CsRbSiTeSe2 [C2/m] | r²SCAN+rVV10 | volume per atom 36.7 A^3/atom
B12 H12 Np1 [P1, triclinic] | r2SCAN meta-GGA | volume per atom 9.3 A^3/atom
Li7 O6 Pt1 [R3, rhombohedral] | r2SCAN meta-GGA | volume per atom 8.9 A^3/atom
C3H4EuN4O3 [P2_1/c, monoclinic] | r²SCAN+rVV10 | volume per atom 11.4 A^3/atom
Dy3NTe3 [P21/c] | r²SCAN+rVV10 | volume per atom 27.8 A^3/atom
N1 Na1 O1 Si1 [Pca2_1, orthorhombic] | r2SCAN meta-GGA | volume per atom 11.5 A^3/atom
Ag1 Pd5 Sc3 [P6_3/mcm, hexagonal] | r2SCAN meta-GGA | volume per atom 16.9 A^3/atom
As1 H2 K1 [Pmmn, orthorhombic] | r2SCAN meta-GGA | volume per atom 21.7 A^3/atom